Computed values

1. interstitial B at the Σ11 (113)[1-10] symmetric tilt grain boundary in fluorite CoSi2, most stable interstitial site that displaces no host atom, one solute atom per 0.94 nm²: r2SCAN (remark: not checked against measurements; it's nearly two separate defects in one place) segregation energy from its most stable form, which pushes one Co off its site into an interstice, in bulk CoSi2 (negative if bound) 0.05 eV
2. reaction Cu(P(CH3)3)(acac)* → Cu(CH3C(O)CHC(CH2)O)(P(CH3)3)* + H* on Al-terminated θ-CuAl2(001) precovered with 5.5 CH3 per nm², 1.83 nm² cell, acac: acetylacetonate: rev-vdW-DF2 (remark: the surface itself rearranges; the layer rearranges into a higher form than its reference, and a lower one may exist) dTS(C-H), breaking bond 1.64 Å, ν_imag of the transition state (magnitude, slab frozen) 1167 1/cm, net Bader charge on the adsorbate in the activated complex -3.35 e, zero-point energy contribution to the forward activation barrier -0.21 eV
3. hexagonal La2O3 [P-3m1], N on O's site, net spin 0 μB at charge +7 and 1 μB at charge +6, in a metastable form at charge +6: HSE06 (remark: it has rearranged away from the named sites; one charge is never the lowest (negative U); an unsure charge correction) (+6/+7) CTL above the VBM 3.70 eV, (+6/+7) CTL below the CBM 1.54 eV
4. clean (110) surface of molybdenum, Cl atom (bonded to Si) of intact adsorbed SiH3Cl, surface coverage 0.89 nm⁻²: RPBE ΔSCF on r2SCAN+rVV10 geometries (remark: not checked against measurements; at best metastable, as a reacted form is lower) BE(Cl 2p3/2) + Φ(adsorbate-free surface) − BE(Cl 2p3/2, Cl bonded to Si in SiH3Cl gas) -2.41 eV
5. NH3* + F* → NH2* + HF* step on the (0001) surface of Ti5Si3 with mixed Si/Ti termination: r2SCAN+rVV10//rev-vdW-DF2 (remark: the same calculation in rev-vdW-DF2 missed its lab check; run without spin, with rev-vdW-DF2's change with spin added; the program warned about an electronic state) reaction barrier referenced to the separately adsorbed reactants 2.24 eV
6. interstitial O in amorphous Ga-Zn-O with an Ga/Zn atomic ratio of 1/2, at a site where it rests at charge 0 as a peroxide ion, with O bonded to Ga at 1.97 Å, Zn at 2.29 Å, and O bonded to Zn at 2.05 Å, Ga at 2.11 Å, Zn at 2.21 Å: DD-PBE0 (remark: a learned potential made the glass; not checked against measurements, and a related check on crystals missed; a single hole may be bound too weakly; one site in one model) effective correlation energy U -1.29 eV
7. diamond(100)-(2×1), with one H on each dimer atom, etch step (*C)2(*CH)CH + HCl(g) → (*C)(*CH)CHCl + *CH (HCl breaking the C-C back bond), 1.01 nm² cell: r2SCAN+rVV10 vibrational zero-point correction to ΔE‡ with respect to the pre-reaction adsorption complex 0.13 eV, ZPE(TS) − ZPE(separated reactants) 0.14 eV, change in zero-point energy upon adsorption, before reaction 0.01 eV, zero-point vibrational energy (ZPVE) contribution to the reaction energy from isolated reactants to product 0.23 eV
8. a single Fe adatom at a B step (with a triangular microfacet) of Ir(111): transition-state theory on RPBE with r2SCAN+rVV10's prefactor (remark: the same calculation in r2SCAN+rVV10 missed its lab check on barriers) per-path rate constant for hopping along the foot of the step at 25 °C 4200 s⁻¹, per-path rate constant for hopping along the foot of the step at 100 °C 250000 s⁻¹, per-path rate constant for hopping along the foot of the step at 250 °C 2.6e+07 s⁻¹, per-path rate constant for hopping along the foot of the step at 400 °C 3.4e+08 s⁻¹
9. CuAu-I ordered InGaAs2 [P-4m2, No. 115], Cr replacing Ga, ordered alloy, lowest-energy configuration for each charge state: HSE06 (remark: not checked against measurements) min eig(Pij), elastic dipole tensor, q = -1, EF − E_VBM = 0 (positive for expansion) -1.0 eV, intermediate principal value of the force dipole tensor (elastic dipole, positive for dilation of the crystal) in the -1 charge state, EF at the valence band top 2.1 eV, highest principal component of the elastic dipole tensor, P_max (charge state -1, Fermi level at the valence band maximum, positive for expansion of the host) 2.1 eV
10. the gas-phase ligand exchange SnCl2 + BBr3 → SnBrCl + BBr2Cl: ωB97X-D3(BJ) length of the first reactant's tin–chlorine bond undergoing reaction 2.35 Å, Sn–Cl Mayer bond order in the first reactant (reacting bond) 1.01, Hirshfeld charge of Sn in the first reactant 0.49 e, B–Br interatomic distance for the bond undergoing reaction in the second reactant 1.89 Å, B–Br Mayer bond order in the second reactant (reacting bond) 1.38, Hirshfeld (stockholder) charge of boron in the second reactant 0.09 e
11. Ga-Zn-O in the amorphous phase (Ga:Zn at. ratio 1:1), Ga atom (bonded to 4 O; 3.50 Å from the defect) at an O vacancy (charge +2; the missing O was bonded to 2 Ga and 1 Zn; nearest metals Zn at 2.0 Å, Ga at 2.2 Å, Ga at 2.9 Å, Zn at 3.3 Å and Ga at 3.5 Å): HSE06 on r2SCAN geometries (remark: such values missed their lab check; a learned potential made the glass) ⁷¹Ga C_Q 19.1 MHz
12. InAl3P4 [P-43m, No. 215], Y replacing Al, alloy with ordered site occupancies: r2SCAN Bader charge of the Y atom in charge state 0 1.85 e
13. 4H-SiC [P63mc], S on C's site next to a vacancy of C, on the hexagonal site of C and the quasi-cubic site of C, net spin 1 μB at charge +3 and 0 μB at charge +2: HISS + one-dimensional multiphonon theory with HSE06 coupling (remark: the pair isn't bound at some charges; the repulsion is overstated; such values missed their lab check badly, and real capture can be far faster) direct multiphonon hole capture cross-section at 300 K, charge state +2 1.8e-19 cm²
14. aqueous protolysis reaction [Co(C2H7NO)(H2O)4]³⁺ ⇄ [Co(C2H6NO)(H2O)4]²⁺ + H⁺, ligand, in any protonation state: ethanolamine: r2SCAN-D4/SMD//B3LYP-D4 with no outer waters and a literature proton hydration energy (remark: the same calculation in ωB97M-V/SMD missed its lab check; the method's mean absolute error on like measurements is 4.0 log units) dissociation constant (pKa, 25 °C) -6.0
15. reaction Rh(C2H4)2(acac)* → Rh(C2H4)(acac)* + C2H4* on Rh(111) precovered with 10.2 H per nm², 1.57 nm² cell, acac: acetylacetonate: RPBE//rev-vdW-DF2 (remark: DFT didn't follow the whole path; the clean surface's value is doubtful; it binds differently on the clean surface) transition-state destabilization relative to the clean surface, both energies referenced to the gas (positive = less stable) 0.21 eV
16. monoclinic HfO2 [P21/c], F on O's site next to Ti on Hf's site, charge +1, on the O site with 3 Hf at 2.04 to 2.14 Å, atom: Ti with 6 O at 1.89 to 2.27 Å and 1 F at 2.14 Å, part of the defect: r2SCAN Ti Bader charge q (ground state) 2.32 e
17. Si(111) with a full monolayer of F, one bound to each top Si atom, surface F atom (bonded to Zr of the adsorbate; 0.1 Å above the adsorbate-free surface's top heavy atom) beside reacted ZrCl4 (split into Cl3FZr (with F from the slab, on F) and Cl (on Si)), surface coverage 0.87 nm⁻²: r2SCAN on r2SCAN+rVV10 geometries (remark: an idealized termination; other products may be lower) ground-state q_Bader(F) -0.74 e, Q_Bader of F (final state, incl. core-hole charge) -0.03 e
18. CdTe (F-43m) with Cl on 3.12% of the Te sites (4.5×10²⁰ cm⁻³), periodic array of neutral dopants, at the undoped r2SCAN+rVV10 lattice, no spin-orbit coupling: TASK on r2SCAN geometries (remark: not checked against measurements) rigid-band Fermi level above the CBM of the pristine host at the same electron density 0.881 eV, density of states at EF with the host bands unperturbed and EF shifted to give the same electron concentration 1.6e+21 per eV per cm³
19. wurtzite Al0.67Sc0.33N(0001) capacitor with short-circuited Mo(110) electrodes, 8 cation planes thick, ordered alloy with zigzag chains of the rarer cation, bcc Mo strained to fit the film, single domain, with 1/3 O added for each outermost cation at its top interface, polarized toward the top interface: LDA on r2SCAN+rVV10 geometries (remark: the same calculation in HSE06 missed its lab check; an interface reacted) φBn at the interface where P points from the electrode into the film 0.71 eV, electron barrier height for polarization directed toward the interface 0.93 eV, hole Schottky barrier height with polarization pointing away from the interface 2.06 eV, Φp (P pointing toward the interface) 1.84 eV
20. Nb_Ti-doped cubic SrTiO3 (Pm-3m) at 6.25% Ti-site occupancy (1.0×10^21 cm^-3), periodic charge-neutral doping, pristine r2SCAN lattice constants, SOC not included: r2SCAN (remark: not checked against measurements; forms that distort the whole host were lower) rigid-band Fermi level above the CBM of the pristine host at the same electron density 0.151 eV, density of states at EF with the host bands unperturbed and EF shifted to give the same electron concentration 1.3e+22 per eV per cm³
21. non-crystalline GeSe, reaction Ge-Se + NH3 → Ge-NH2 + H-Se of one molecule with one Ge-Se bond, mean of representative bonds, n = 3: rev-vdW-DF2 on r2SCAN+rVV10 geometries (remark: barely checked against measurements; a learned potential made the glass; probably about 0.2 eV too low, to judge by coupled cluster on molecules; many such bonds gave no path; at some sites the attacked bond doesn't fully break; a higher saddle may lie on the way; at some sites a higher saddle may lie on the way; at some sites it includes the molecule's move from another atom, where it may react more easily) transition-state energy above the molecule's lowest state beside the bond 1.45 eV
22. centrosymmetric orthorhombic (Pbcn) HfO2 with Al dopants on 6.25% and W dopants on 3.12% of the metal sites, zero pressure, one Hf29Al2WO64 SQS: r2SCAN+rVV10 ECN of O 2.9, average length of bonds to O 2.058 Å
23. bulk crystalline LiF [Fm-3m], etch reaction LiF(s) + DME(g) → LiF(DME)(g) (DME = 1,2-dimethoxyethane): RPBE//r2SCAN+rVV10 (remark: only r2SCAN+rVV10 has a lab check's verdict) energy of the overall reaction per atom removed 1.48 eV
24. isolated Mo adatom on Ta(110) whose top layer contains Ge at a fraction of 1/4: r2SCAN+rVV10 (remark: the adatom is metastable, as it's lower once it enters or rearranges the surface; the clean slab's structure differs between functionals; the added element's arrangement is assumed) energy change on exchange with a surface atom -1.083 eV
25. N out-diffusion at the Nb(110) surface, N areal density 1.6 nm⁻², from the energetically preferred site 2.15–4.3 Å below the surface to that in the top 2.15 Å: BEEF-vdW on rescaled rev-vdW-DF2 geometries (remark: the same calculation in rev-vdW-DF2 missed its lab check) overall barrier height excluding zero-point energy 1.79 eV
26. reactant complex of the gas-phase ligand exchange SiH2(CH3)(N(CH3)2) + BH3 → SiH3N(CH3)2 + BH2CH3, in the singlet electronic state: ωB97X-D3(BJ) molar entropy at 298 K and 1 bar referenced to the isolated reactants -166.1 J/(mol K), d(N–B) of the additional bond between the reactants 1.64 Å, MBO(N–B) for the additional bond between reactants 1 and 2 0.69, q_Hirshfeld (first reactant fragment) 0.38 e
27. corundum (aluminium oxide), Zn replacing Al neighboring Zn replacing Al, charge -1, spin 1/2, about C1 symmetry, nucleus: O with 3 Al at 1.82 to 1.95 Å and 1 Zn at 2.15 Å, 2.78 Å from the atom with the most spin: DD-PBE0 on HSE06 geometries (remark: HSE06, which gave the structure, may spread the hole too far) isotropic hyperfine parameter a for ¹⁷O -11.6 MHz, A_dip(¹⁷O) (A∥ = A_iso + 2A_dip) -12.6 MHz, Voronoi spin population of the atom 0.070 electrons
28. gaseous Hf(OMe)4(PMe3)⁺, doublet, cation of: tetramethoxo(trimethylphosphine)hafnium: ωB97X-D3(BJ) Hirshfeld partial charge on hafnium 0.84 e, Hirshfeld q(OMe) per ligand -0.15 e, Hirshfeld charge on the trimethylphosphine ligand 0.78 e, Hirshfeld spin population on the Hf atom 0.04, lowest Hirshfeld spin population among the individual methoxo ligands 0.00, max. Hirshfeld spin population of one OCH3 group 0.09
29. amorphous In-Ga-Zn-O (In:Ga:Zn = 2:1:3), O atom (bonded to 3 In and 2 Zn; 2.65 Å from the defect) at an O vacancy holding one H (charge -1; as H on metal; the missing O was bonded to 1 In and 3 Zn; nearest metals In at 1.6 Å, Zn at 2.0 Å, Zn at 2.0 Å, Zn at 2.2 Å and Zn at 3.1 Å): r2SCAN (remark: such values missed their lab check; a learned potential made the glass; it may ionize in a larger cell; metals trap two of the electrons, and in HSE06 such forms are almost never as stable as charge +1) ¹⁷O quadrupole coupling C_Q (eQV_zz/h) -2.54 MHz, ηQ 0.21
30. m-ZrO2(-111) surface without adsorbates, band of the symmetric C-H stretch of CH3 bonded to Si (3 modes per cell) at the reacting site after the step SiMe3(NMe2) → SiMe3* + NMe2*, lateral cell size 1.3 nm²: rev-vdW-DF2 (remark: not checked against measurements; the product may have lower forms) infrared intensity per cell for polarization perpendicular to the surface 1.2 km/mol
31. homogeneous gas-phase addition reaction Rh(acac)(1,5-COD) + CH3OH → RhH(CH3O)(acac)(1,5-COD), acac: acetylacetonate, cod: 1,5-cyclooctadiene: PBE0-D3(BJ)//ωB97X-D3(BJ) (remark: the same calculation in ωB97M-V missed its lab check on transition metals' reaction enthalpies; a species has a lower, rearranged form) ΔrH(298 K) 102.0 kJ mol⁻¹
32. Zn2SnO4 (P4122) doped with Mo on 6.25% of the Sn sites (7.7×10²⁰ cm⁻³), periodic charge-neutral doping, pristine r2SCAN lattice constants, SOC not included: LAK on r2SCAN geometries (remark: not checked against measurements) ΔE_VBM (doped minus undoped, host cores aligned) -0.006 eV, spectral weight retained by the valence band edge 98 %, molybdenum character of the valence band edge 0.2 %, valence-band-edge spin splitting ΔEv (minority − majority) 0.008 eV, change in CBM energy due to doping, with the host atom cores as reference 0.073 eV, retained spectral weight at the conduction band minimum (CBM) 97 %